Task: estimate the PBEsol result for a NiPd3Fe2(100) slab (C2/m, no. 12) (7.9 Å thin film).
Answer: surface energy γ 2.09 J/m^2

Q: What does r2SCAN give for a Zn6Ag3Au2(100) slab (C2/m, no. 12) (12.5 Å thin film)?
A: The surface energy γ is 0.77 J/m^2.